Simulation summary

| crystal | case | theory | remark | nearest-neighbor distance from the molecule's N to surface H [Å] | net Bader charge of the adsorbed molecule [e] |
|---|---|---|---|---|---|
| amorphous SiO<sub>2</sub> surface bearing 4.1 OH groups per nm² | p-toluidine adsorbed, slab cell with a surface area of 1.45 nm² | r2SCAN+rVV10 | one patch of a glass that a learned potential made; the slab has a lower form | 1.78 | 0.10 |
| amorphous Si<sub>3</sub>N<sub>4</sub> with 4.3 NH<sub>2</sub> and 4.3 NH per 100 Å² of surface | (diethylamino)trimethylsilane adsorbed, slab cell with a surface area of 1.16 nm² | r2SCAN+rVV10 | one patch of a glass that a learned potential made; the slab has a lower form | 2.25 | 0.00 |